First-principles data

Within HSE06+D3(BJ), AlCCl₄CuO (P-1) (under uniaxial strain of +0.5% in the [100] direction) (remark: doubtful: the cell may not be fully relaxed) is found to have a computed E_gap of 5.53 eV.

Within mBEEF, AcHKP (P4/nmm) is found to have a computed E_gap of 1.32 eV.

Within PBEsol+DMFT, Ta₃Ti₂ (R-3m) is found to have a computed E_gap of 0.00 eV.

Within evGW0@PBEsol, CdMgZn2Te4 (I-4) is found to have a computed E_gap of 2.33 eV.

Within HSE06 hybrid DFT, LiZrRuSb (F-43m) is found to have a computed E_gap of 1.93 eV.

Li4IClBr2 (I-4) was studied in WC, where its computed E_gap equals 4.42 eV.

Within PBEsol+DMFT, AlNbRh₂ (Fm-3m) is found to have a computed E_gap of 0.00 eV.

Within LC-ωPBE, aluminium tantalate (F-43m) is found to have a computed E_gap of 11.81 eV.